DFT results

## PtAg3Au3In5 intermetallic [P3m1, #156]
PET-OMat-S (machine-learned potential) results
remark: without LO-TO splitting
top optical phonon: 193 cm⁻¹

## silver indium iodide AgIn4I5 [R-3m, #166]
PET-OMat-S (machine-learned potential) results
remark: without LO-TO splitting
top optical phonon: 101 cm⁻¹

## scandium palladium boride Sc2Pd6B [Fm-3m, #225]
SevenNet-0 (machine-learned potential) results
remark: without LO-TO splitting
top optical phonon: 379 cm⁻¹

## cesium silver palladium selenide CsAgPdSe2 [Imm2, #44]
MACE-MPA-0 (machine-learned potential) results
remark: without LO-TO splitting
top optical phonon: 220 cm⁻¹

## CoNi4Al5 intermetallic [P3m1, #156]
EAM (force field) results
remark: doubtful: it relaxed to a cell whose proportions differ from the given one's by over 8%; without LO-TO splitting
top optical phonon: 309 cm⁻¹

## Ti2Nb2Cr6CoNi [P2/m, #10]
MACE-MPA-0 (machine-learned potential) results
remark: without LO-TO splitting
top optical phonon: 286 cm⁻¹

## AgMnAuAsTe4 [I-4]
PET-OMat-S (machine-learned potential) results
remark: without LO-TO splitting
top optical phonon: 192 cm⁻¹

## Pd4Pt3 intermetallic [Imm2, #44]
PET-OMat-S (machine-learned potential) results
remark: without LO-TO splitting
top optical phonon: 200 cm⁻¹

## rubidium calcium mercury fluoride Rb2CaHgF6 [Fm-3m, #225]
GGA-PBEsol results
remark: without LO-TO splitting
top optical phonon: 483 cm⁻¹

## C10H6Tl2F4N4 [C2/m, #12], at 2 GPa
r²SCAN+D3(BJ) results
remark: without LO-TO splitting
top optical phonon: 3285 cm⁻¹

## CrRuPd6 intermetallic [P4/mmm, #123]
r²SCAN results
remark: doubtful; without LO-TO splitting
top optical phonon: 215 cm⁻¹

## Mn2Fe3Al3 intermetallic [Pmmm, #47]
MACE-MPA-0 (machine-learned potential) results
remark: doubtful: it relaxed to a cell whose proportions differ from the given one's by over 8%; without LO-TO splitting
top optical phonon: 292 cm⁻¹